First-principles data

Compound & Case & Theory & Remark & Net s spin on the atom (in its PAW sphere) [electrons] & Net p spin on the atom (in its PAW sphere) [electrons] \\
\hline
low-density amorphous InGaZnO4 (5.24 g/cm³) & O atom (neighbours Ga at 1.83 Å (which has 4 O), Ga at 1.86 Å (3 O), In at 2.22 Å (6 O); 3.11 Å from the defect) at an O vacancy (charge +1; the missing O was bonded to 2 In and 1 Ga; nearest metals In at 2.4 Å, In at 2.5 Å, Ga at 3.1 Å, Ga at 3.1 Å and In at 3.5 Å) & LAK on r2SCAN geometries & a learned potential made the glass; this form is never the stable one in HSE06 & 0.006 & 0.056 \\